Q: What does DFT-r2SCAN give for TaY2Ca3N6 (space group C2/m)?
A: The Js is 0.025 T and the spin polarisation at the Fermi level is -33 %.

Q: What does DFT-r2SCAN give for PdNi3Co2 (space group R-3m)?
A: The Js is 1.11 T and the spin polarisation at the Fermi level is -69 %.

Q: What does r2SCAN+U give for Cu3TlRb4F12 (space group Im-3m)?
A: The Js is 0.077 T.

Q: What does r2SCAN+rVV10 give for Sr6P3F (space group Cmc2_1)?
A: The Js is 0.067 T and the spin polarisation at the Fermi level is 72 %.

Q: What does r2SCAN+rVV10 give for C14H13CoNO7 (space group P-1)?
A: The Js is 0.11 T.

Task: estimate the DFT-r2SCAN result for Ni3MnSc2 (space group P6_3/mmc).
Answer: Js 0.49 T and spin polarisation at the Fermi level -20 %

Q: What does r2SCAN+U give for WTl2NaF6 (space group C2/m)?
A: The Js is 0.22 T.

Q: What does DFT-r2SCAN give for V10Ga6N (space group P-31m)?
A: The Js is 0.019 T and the spin polarisation at the Fermi level is -2 %.

Q: What does DFT-r2SCAN give for Fe10ZrY (space group Pmmm)?
A: The Js is 1.58 T and the spin polarisation at the Fermi level is -45 %.

Task: estimate the DFT-r2SCAN result for MgCaBa (space group I4mm).
Answer: Js 0.011 T and spin polarisation at the Fermi level -21 %

Task: estimate the DFT-r2SCAN result for PdRu5V4 (space group P4/mmm).
Answer: Js 0.083 T and spin polarisation at the Fermi level 27 %

Q: What does DFT-r2SCAN give for Pt3Ni2Co2 (space group C2/m)?
A: The Js is 0.86 T and the spin polarisation at the Fermi level is -62 %.